Calculated properties

An oxygen self-interstitial (O_i) in rock-salt MgO (in its lowest form at each charge) was studied in DD-r²SCAN (remark: not checked against measurements), where its elastic dipole P at charge -2, Fermi level at the valence band maximum, with Pij = P δij (positive for expansion of the host) equals 31.5 eV.
Interstitial carbon (C_i) in Rh (Fm-3m) (in the lowest form on its migration path) was studied in RPBE (remark: the same calculation in PBEsol missed its lab check), where its elastic dipole P, with Pij = P δij (positive for expansion of the host) equals 12.2 eV.
Within DFT (PBEsol), a substitutional gold dopant (AuAg) in fcc Ag (remark: this method missed its lab check) is found to have an elastic dipole P, with Pij = P δij (positive for expansion of the host) of 0.2 eV.
Nickel on the ruthenium site (NiRu) in CsCl-type RuAl was studied in RPBE (remark: not checked against measurements), where its elastic dipole P, with Pij = P δij (positive for expansion of the host) equals -2.9 eV.
Within r2SCAN meta-GGA, interstitial Li in C (Fd-3m) (in the lowest form on its migration path) (remark: this method missed its lab check) is found to have an elastic dipole P at charge +1, Fermi level at the valence band maximum, with Pij = P δij (positive for expansion of the host) of 15.6 eV.
Within DFT (PBEsol), Ge on Ni's site in NiSi2 (Fm-3m) (remark: not checked against measurements) is found to have an elastic dipole P, with Pij = P δij (positive for expansion of the host) of 14.8 eV.
Within r2SCAN meta-GGA, magnesium on the tantalum site (MgTa) in rock-salt TaC (remark: not checked against measurements) is found to have an elastic dipole P, with Pij = P δij (positive for expansion of the host) of -0.5 eV.
Within r2SCAN meta-GGA, interstitial niobium (Nb_i) in diamond cubic Si (Fd-3m) (in its lowest form at each charge) is found to have an elastic dipole P at charge +2, Fermi level at the valence band maximum, with Pij = P δij (positive for expansion of the host) of 7.4 eV.
Boron on the nitrogen site (BN) in rock-salt TiN was studied in r2SCAN meta-GGA (remark: not checked against measurements), where its elastic dipole P, with Pij = P δij (positive for expansion of the host) equals 5.9 eV.
Carbon on the boron site (CB) in c-BN (in its lowest form at each charge) was studied in DD-r²SCAN (remark: not checked against measurements), where its elastic dipole P at charge +1, Fermi level at the valence band maximum, with Pij = P δij (positive for expansion of the host) equals -3.2 eV.
Within DFT (PBEsol), a substitutional germanium dopant (GeMo) in body-centered cubic Mo (remark: this method missed its lab check) is found to have an elastic dipole P, with Pij = P δij (positive for expansion of the host) of -2.7 eV.
Interstitial K in diamond-cubic Ge (Fd-3m) (in the lowest form on its migration path) was studied in HSE06 hybrid DFT (remark: the same calculation in r2SCAN missed its lab check), where its elastic dipole P at charge +1, Fermi level at the valence band maximum, with Pij = P δij (positive for expansion of the host) equals 14.1 eV.
Within DFT (PBEsol), a missing scandium atom (VSc) in L12 Al3Sc (remark: not checked against measurements) is found to have an elastic dipole P, with Pij = P δij (positive for expansion of the host) of -3.3 eV.
Within DFT (PBEsol), interstitial fluorine (F_i) in face-centered cubic Pt (in the lowest form on its migration path) (remark: this method missed its lab check) is found to have an elastic dipole P, with Pij = P δij (positive for expansion of the host) of 28.0 eV.
Sulfur on the nickel site (SNi) in B2 NiAl was studied in DFT (PBEsol) (remark: not checked against measurements), where its elastic dipole P, with Pij = P δij (positive for expansion of the host) equals 7.1 eV.
A substitutional copper dopant (CuAl) in α-Al was studied in RPBE (remark: the same calculation in PBEsol missed its lab check), where its elastic dipole P, with Pij = P δij (positive for expansion of the host) equals -2.8 eV.
Zinc on the titanium site (ZnTi) in rock-salt TiC was studied in r2SCAN meta-GGA (remark: not checked against measurements), where its elastic dipole P, with Pij = P δij (positive for expansion of the host) equals 3.0 eV.
Interstitial Co in zinc-blende SiGe (F-43m) (an ordered alloy, in its lowest form at each charge) was studied in DD-r²SCAN (remark: not checked against measurements), where its elastic dipole P at charge +1, Fermi level at the valence band maximum, with Pij = P δij (positive for expansion of the host) equals 2.8 eV.
Mo on Cu's site in Cu (Fm-3m) was studied in r2SCAN meta-GGA (remark: the same calculation in PBEsol missed its lab check), where its elastic dipole P, with Pij = P δij (positive for expansion of the host) equals 5.8 eV.
Gallium on the silicon site (GaSi) in fluorite-type CoSi2 was studied in r2SCAN meta-GGA (remark: not checked against measurements), where its elastic dipole P, with Pij = P δij (positive for expansion of the host) equals 4.1 eV.
Within HSE06 hybrid DFT, La on Ca's site in CaF2 (Fm-3m) (in its lowest form at each charge) (remark: not checked against measurements) is found to have an elastic dipole P at charge +1, Fermi level at the valence band maximum, with Pij = P δij (positive for expansion of the host) of 5.2 eV.
Within HSE06 hybrid DFT, silicon on the gallium site (SiGa) in zinc-blende GaP (in its lowest form at each charge) (remark: not checked against measurements) is found to have an elastic dipole P at charge +1, Fermi level at the valence band maximum, with Pij = P δij (positive for expansion of the host) of -1.8 eV.
Co on Ir's site in fcc Ir (Fm-3m) was studied in DFT (PBEsol) (remark: this method missed its lab check), where its elastic dipole P, with Pij = P δij (positive for expansion of the host) equals -7.6 eV.